Computed values

| formula | case | functional | remark | stiffness coefficient C11 [GPa] | stiffness coefficient C22 [GPa] | stiffness coefficient C33 [GPa] | stiffness coefficient C23 [GPa] | stiffness coefficient C13 [GPa] | stiffness coefficient C12 [GPa] |
|---|---|---|---|---|---|---|---|---|---|
| Al,F-codoped polar orthorhombic Hf0.5Zr0.5O2 (Pca2₁) with Al on 3.12% of cation sites and F on 1.56% of anion sites | at zero stress, single quasirandom Zr16Hf15AlO63F supercell without domain walls, tensor axes: 1 long axis, 3 along P (P = 0 in fluorite) | PBEsol | not checked against measurements | 355 | 380 | 374 | 128 | 107 | 138 |
| ZrO2 (polar orthorhombic Pca2₁) doped with La on 12.5% of the cation sublattice and charge-balanced by vacancies on 3.12% of O sites | at zero stress, single quasirandom Zr28La4O62 supercell without domain walls, tensor axes: 1 long axis, 3 along P (P = 0 in fluorite) | HSE06 | not checked against measurements; the polar phase is strongly distorted | 271 | 374 | 360 | 127 | 81 | 106 |
| ZrO2 (polar orthorhombic Pca2₁) doped with Sc on 12.5% of the cation sublattice and charge-balanced by vacancies on 3.12% of O sites | at zero stress, single quasirandom Zr28Sc4O62 supercell without domain walls, tensor axes: 1 long axis, 3 along P (P = 0 in fluorite) | PBEsol | not checked against measurements | 295 | 374 | 383 | 130 | 100 | 134 |
| polar orthorhombic (Pca21) HfO2 with La on 6.25% of the cation sites and compensating vacancies on 1.56% of the O sites | (001) film at -2% biaxial strain, one quasi-random Hf30La2O63 cell, single domain, axis 1 the long one and 3 along the polarization as counted from fluorite | LDA | not checked against measurements | 439 | 379 | 411 | 151 | 153 | 193 |
| HfO2:(Y,Ta) in the polar Pca2₁ phase, on 3.12% and 3.12% of cation sites respectively | at zero stress, single quasirandom Hf30YTaO64 supercell without domain walls, tensor axes: 1 long axis, 3 along P (P = 0 in fluorite) | LDA | not checked against measurements | 424 | 415 | 397 | 140 | 134 | 171 |
| polar orthorhombic (Pca21) Hf0.5Zr0.5O2 with Al on 6.25% of the cation sites and compensating vacancies on 1.56% of the O sites | (001) film at -2% biaxial strain, one quasi-random Hf15Zr15Al2O63 cell, single domain, axis 1 the long one and 3 along the polarization as counted from fluorite | r2SCAN | not checked against measurements | 390 | 408 | 425 | 151 | 112 | 176 |
| Pca2₁ Hf0.5Zr0.5O2 with 18.8% Ce on the cation sites | at zero stress, single quasirandom Hf13Zr13Ce6O64 supercell without domain walls, tensor axes: 1 long axis, 3 along P (P = 0 in fluorite) | r2SCAN | not checked against measurements | 328 | 386 | 380 | 139 | 112 | 138 |
| HfO2:(Al,Nb) in the polar Pca2₁ phase, on 12.5% and 12.5% of cation sites respectively | at zero stress, single quasirandom Hf24Al4Nb4O64 supercell without domain walls, tensor axes: 1 long axis, 3 along P (P = 0 in fluorite) | r2SCAN+rVV10 | not checked against measurements | 217 | 373 | 356 | 116 | 36 | 85 |